| formula | space group | case | theory | remark | result |
|---|---|---|---|---|---|
| ZrTiCoPd | P4mm | (110) surface plane, t_film = 4.2 Å | GGA-PBEsol | - | calculated band gap 0.00 eV |
| TiMo4S8Se2 | Cm | 2D form, layer number N = 1 | DFT-LDA | doubtful | electron affinity 5.76 eV |
| AgCu3Al2 | P3m1 | - | HSE | - | density of states within about 0.4 eV of the Fermi level 0.236 states/eV per atom |
| ZrPdTe4 | P-3m1 | - | revTPSS | - | density of states within about 0.4 eV of the Fermi level 0.450 states/eV per atom |
| Cs2VF4 | I4/mmm | - | vdW-DF-C09 | not the ground state | largest spin moment on one atom 2.705 μB |
| KNaPdS2 | Cmc2_1 | - | HSE | - | calculated band gap 2.25 eV |
| A15 Nb3Rh | - | Pb-on-Rh substitution, on 1 of 8 sublattice sites | GGA-PBEsol | - | substitution energy 1.78 eV |
| La5Rh2Ge | Fmmm | Ga-on-Ge substitution, on 1 of 4 sublattice sites | r2SCAN+SOC | doubtful: it includes the strain energy of another functional's geometry | substitution energy 0.77 eV |
| NaCN4H3O | Pmma | 2D form, 2 layers thick | r2SCAN+D3(BJ) | doubtful | hole mass (harmonic mean over directions) 1.961 m_e |
| Bi3AsS3 | P2_1/m | - | r2SCAN+D3(BJ) | - | formation energy -0.32 eV/atom |
| NbWAlC | P-3m1 | Ge-on-Al substitution, on 1 of 8 sublattice sites | PET-OMat-S (machine-learned potential) | - | substitution energy 0.34 eV |
| Ti4Al5 | I4/mmm | - | EAM (force field) | - | volume 17.4 Å³/atom |
| Fe2Pt2Ni3 | C2/m | - | HSE | doubtful: the run may have ended in a false, metastable or unconverged electronic or spin state | magnetic moment 1.38 μB/atom |
| CsCuS | Cmcm | - | HSE | - | calculated smallest direct gap 2.778 eV; hole mass (harmonic mean over directions) 0.718 m_e |
| ThNiPb | F-43m | (110) surface, 11.6 Å film | TM | - | work function 3.54 eV |
| Ti5TaSb2 | P-4m2 | neutral Ta-on-Sb antisite, 32-atom cell, from the pure elements | r²SCAN | - | formation energy 1.13 eV |
| Ba2SeTe | R-3m | (11-20) surface plane, t_film = 14.3 Å | HSE | - | surface energy 0.56 J/m2 |
| Pt2Pd8Sn | C2/m | (001) surface, 17.8 Å film | MACE-MPA-0 (machine-learned potential) | - | surface energy 1.80 J/m2 |
| beta-KP2SbSe6 | - | neutral Se monovacancy (site 3 of 6), 40-atom supercell, elemental reference states | r²SCAN | - | formation energy 1.08 eV |
| ThCd2 | P6/mmm | (11-20) surface plane, t_film = 5.0 Å | BEEF-vdW | - | calculated band gap 0.00 eV |
| MgPt4Zn3 | I4/mmm | Cd-on-Zn substitution (next to 4 Mg and 8 Pt), on 1 of 15 sublattice sites | r²SCAN | - | substitution energy 0.59 eV |
| LaRhNiGa2 | P4/nmm | - | PBEsol+DMFT | - | largest lasting moment of a d shell in the paramagnet 0.048 μB; largest instantaneous moment of a d shell 1.185 μB; mass enhancement of the quasiparticles 1.106 |
| Pt2S3Se | P2/m | sheet, 1 layer | r2SCAN+D3(BJ) | - | electron affinity 4.55 eV |
| La3YO6 | Cm | - | GGA-PBEsol | - | density 6.530 g/cm³; mean distance to the nearest neighbour 2.326 Å; lattice constant a 13.63 Å; lattice constant b 3.860 Å; lattice constant c 6.642 Å; β of the conventional cell 118.9 ° |
| VMoIr10 | Imm2 | - | GGA-PBEsol | - | formation energy -0.24 eV/atom |
| Hf2GaN | P6_3/mmc | (10-10) surface plane, t_film = 5.5 Å | HSE | doubtful | work function 4.19 eV |
| Cs2VCl4Br2 | I4/mmm | - | GGA-PBEsol | - | magnetic moment 0.11 μB/atom |
| GeSiS3 | P2_1/c | - | r²SCAN | - | calculated smallest direct gap 2.403 eV |
| NbMoS2Se2 | Pm | P-on-Se substitution (site 4 of 4), on 1 of 8 sublattice sites | rVV10 | - | substitution energy 1.34 eV |
| YMoN3 | C2/c | (001) surface, 8.6 Å film | HSE | - | electron affinity 3.94 eV |
| Ge2SeTe | Pmc2_1 | 2D form, 3 layers thick | r2SCAN+rVV10 | - | mean distance to the nearest neighbour 2.626 Å; height between the outermost atoms 14.82 Å |
| Hf3Pd2Al7 | C2/m | neutral Pd on the Hf site (20-fold site), 36-atom simulation cell | r²SCAN | - | density of states within about 0.4 eV of the Fermi level 0.359 states/eV per atom |